DFT results

rev-vdW-DF2 run on CH₂(ads) → CH(ads) + H(ads) on CoSi₂(111) (Si termination, Si precoverage 16.1 nm⁻²), in-plane cell area 1.12 nm² (remark: this method missed its lab check on clean surfaces' barriers) finished: intrinsic activation energy of the surface step, from the adsorbed reactant = 1.70 eV, reverse reaction barrier with respect to separately adsorbed products = 1.12 eV, transition-state energy relative to that on the clean surface, both referenced to the gas phase = 0.65 eV
PBEsol (partly with r2SCAN force constants) + T-matrix and Boltzmann transport run on Si, substitutional Se impurity, defect charge +1, spin moment 1 μB, 1×10²⁰ defects per cm³, phonon-electron scattering not included (remark: the same calculation in r2SCAN missed its lab check on dopants that give free carriers; leaves out scattering by the defect's spin or reorientation; from a small supercell, whose images affect the defect strongly) finished: mean phonon-defect scattering rate τ⁻¹ at a frequency of 1 THz = 0.32 ns⁻¹, mean phonon-defect scattering rate τ⁻¹ at a frequency of 1.5 THz = 2.0 ns⁻¹, mean phonon-defect scattering rate τ⁻¹ at a frequency of 2 THz = 11 ns⁻¹, mean phonon-defect scattering rate τ⁻¹ at a frequency of 3 THz = 190 ns⁻¹, mean phonon-defect scattering rate τ⁻¹ at a frequency of 4 THz = 92 ns⁻¹, mean phonon-defect scattering rate τ⁻¹ at a frequency of 6 THz = 110 ns⁻¹
transition-state theory on rev-vdW-DF2//r2SCAN+rVV10 run on non-crystalline SiO₂ with 4.1 surface OH groups per square nanometer, reaction OH* + MeSO3H → O3SMe* + H2O (MeSO3H = methanesulfonic acid), 1.45 nm² slab cell, gas phase at 10 Pa (remark: not checked against measurements; one patch of a glass that a learned potential made; the slab has a lower form) finished: EA (Arrhenius) for volatile product desorption at 250 °C = 0.23 eV, common logarithm of k_des in s⁻¹ for the volatile product at 250 °C = 12.8
DFT-PBEsol run on otherwise H-terminated Ge(110), band of the Ge-H stretch of GeH bonded to three Ge (2 modes per cell) at the reacting site before the step Si2H6(g) → Si2H5* + H* (at two bonded surface atoms (bare Ge and bare Ge)), in-plane cell area of 1.4 nm² finished: intensity-weighted centroid of the harmonic frequencies = 1971 cm⁻¹
DFT (r2SCAN) run on complex of one oxygen vacancy and 2 chlorine atoms near the a-HfO₂/a-In₂O₃ interface, within non-crystalline In₂O₃, 0.6 Å from interface no. 1 (remark: one site in one model; a metastable level in HSE06; the glass itself may hold the carrier; includes a wider rearrangement of the stack; the same calculation in HSE06 missed its lab check) finished: defect level (+2/+1) above EV of a-In₂O₃ = 0.48 eV, defect level (+1/0) above EV of a-In₂O₃ = 0.37 eV
PBEsol ΔSCF on r2SCAN+rVV10 geometries run on bare monoclinic HfO2(-111), F atom (bonded to Hf of the surface) of reacted SiF4 (split into F3Si (on Hf and O) and F (on Hf)), coverage 0.76 per nm² (remark: its lab check passed, but had no case like this; other products may be lower) finished: F 1s XPS peak position on a binding-energy scale zeroed at the adsorbate-free surface's vacuum level and calibrated with one measured line = 689.28 eV
DFT (r2SCAN) run on TiN in Fm3̄m, Pd diffusion via vacancies, substitutional on the N site, paired with V_N (remark: not checked against measurements; activation energies built on it missed their lab check) finished: barrier to long-range 3D migration = 3.61 eV, E_saddle,max (solute hops) − E_min (solute–vacancy pair) = 1.66 eV
RPBE + Boltzmann transport with electron-phonon scattering run on InTe in Fm3̄m (remark: the same calculation in r2SCAN missed its lab check on Hall coefficients for a constant mean free path; without dispersion, so weakly bound layers or chains may lie too far apart; the phonons aren't converged) finished: ordinary Hall coefficient for ωcτ ≪ 1 at 295 K (RH < 0 for electrons) = -4.09 ×10⁻¹⁰ m³/C, phonon-limited Hall mobility μH at 295 K = 11 cm²/Vs